Calculated properties

* La5Si3 (I4/mcm): r²SCAN shear modulus 29 GPa, Young's modulus 74 GPa
* GeO$_6$V$_2$ (P4$_2$/mnm): r²SCAN+U shear modulus 141 GPa, Young's modulus 358 GPa
* MgRhBi (P42/mnm): r²SCAN+rVV10 shear modulus 44 GPa, Young's modulus 113 GPa
* BiO$_3$Y (R3c): r²SCAN shear modulus 27 GPa, Young's modulus 68 GPa
* C$_3$Mo$_2$Sm$_2$ (C2/m): r²SCAN shear modulus 71 GPa, Young's modulus 185 GPa
* Mg2MnF6 (P42/mnm): r²SCAN+U shear modulus 44 GPa, Young's modulus 115 GPa
* CoAsS (Pmn21): r²SCAN shear modulus 110 GPa, Young's modulus 262 GPa
* Bi$_2$Fe$_2$H$_2$O$_{10}$Zn (P2$_1$/c): r²SCAN+U shear modulus 31 GPa, Young's modulus 81 GPa
* N$_7$OTi$_8$ (Fm$\bar{3}$m): r²SCAN shear modulus 186 GPa, Young's modulus 458 GPa
* CoGaMn (I4mm): r²SCAN shear modulus 71 GPa, Young's modulus 186 GPa
* AsSSn (P$\bar{1}$): r²SCAN+rVV10 shear modulus 10 GPa, Young's modulus 27 GPa
* O$_6$Sn$_3$W (P1): r²SCAN shear modulus 25 GPa, Young's modulus 63 GPa